Computed values

* NaSbTe2 [R-3m]: DFT (PBEsol) E_form -0.44 eV per atom